Simulation summary

When the reaction Al* + 3 F* + TMEDA(g) → AlF3(TMEDA)(g) (TMEDA = tetramethylethylenediamine) at the added Al atom (originally bonded to 5 F) on α-AlF3(01-12) carrying one AlF3 adspecies (1.92 nm² cell) is calculated with HSE06-D3(BJ)//r2SCAN+rVV10 (remark: not checked against measurements), the ΔE_overall per atom removed is 1.08 eV.
When the reaction Zr* + 4 F* + 2 HCl(g) → ZrF2Cl2(g) + 2 HF(g) at the added Zr atom (originally bonded to 6 F) on β-ZrF4(100) with one added ZrF4 unit (1.54 nm² cell) is calculated with RPBE//r2SCAN+rVV10 (remark: r2SCAN+rVV10 missed its lab check on which materials etch), the ΔE_overall per atom removed is 0.27 eV.